When V_N near the a-Al2O3/a-Si3N4 interface (1.8 Å into the amorphous Si3N4 from interface 2, at a site bonded to 3 Si) is calculated with HISS (remark: one site in one model; shallow levels aren't counted), the stable charge state at the VBM of amorphous Si3N4 is 3 e and the stable charge state at the CBM of amorphous Si3N4 is -1 e.

When F_{C}-C_{Si} in 4H-carborundum (4H polytype, charge 0, spin 1/2, on the hexagonal site of Si and the quasi-cubic site of C, about Cs symmetry, nucleus: F with 1 Si at 1.62 Å, part of the defect, 2.4 Å from the atom with the most spin) is calculated with PBEsol on HSE06 geometries (remark: in a test radical the isotropic part was over 25% off the all-electron value), the isotropic ¹⁹F hyperfine coupling constant is 28.9 MHz and the ¹⁹F axial hyperfine parameter (A∥ − a_iso)/2 is 12.4 MHz.